Σ9 (221)[1-10] symmetric tilt grain boundary in CsCl-type NiAl, T = 0 K, tension ⊥ GB, fixed transverse cell, 56-site bicrystal, min. width 4.0 Å, GB–GB distance 14 Å, E_cut = 450 eV
functional: r2SCAN meta-GGA
remark: not checked against measurements; a lower structure of the boundary may exist; usually a few % past an instability
ideal tensile strength (maximum normal stress): 22.6 GPa

gallium arsenide (F-43m), uniaxial tension along [111] superimposed on a constant hydrostatic pressure of 8 GPa, other stress components relaxed, stress and strain relative to the hydrostatic state
functional: HSE06 on r2SCAN geometries
remark: not checked against measurements
tensile σ_ideal (estimated at r2SCAN ε_peak): 22.7 GPa

interstitially segregated O at the Σ3 (111)[1-10] STGB in bcc Mo, one O atom per 0.17 nm² of GB area, tension normal to the GB at 0 K, lateral lattice parameters fixed, 30-site bicrystal, minimum width 4.5 Å, GB spacing 14 Å
functional: r2SCAN meta-GGA
remark: not checked against measurements; usually a few % past an instability
ideal tensile strength (maximum normal stress): 21.3 GPa

carbon (Fd-3m), under uniaxial tension along [110], all other stress components relaxed
functional: RPBE
remark: the same calculation in r2SCAN missed its lab check; in r2SCAN an instability sets in before the peak
tensile σ_ideal (first true-stress peak): 110.7 GPa

aluminum nitride (P63mc), ordered Y-for-Al substitution (1 per 8 Al sites), wurtzite, charge-neutral Al7YN8 supercell, space group P3m1, uniaxial tension along [0001], other stress components relaxed
functional: DFT (PBEsol)
remark: not checked against measurements; earlier instabilities weren't tested; the crystal gives way abruptly
tensile σ_ideal (first true-stress peak): 29.8 GPa
engineering tensile strain at peak stress: 14.1 %

copper (Fm-3m), uniaxial tension along [111] superimposed on a constant hydrostatic pressure of 4 GPa, other stress components relaxed, stress and strain relative to the hydrostatic state
functional: DFT (PBEsol)
remark: not checked against measurements; in r2SCAN an instability sets in before the peak
tensile σ_ideal (first true-stress peak): 29.4 GPa
engineering tensile strain at peak stress: 25 %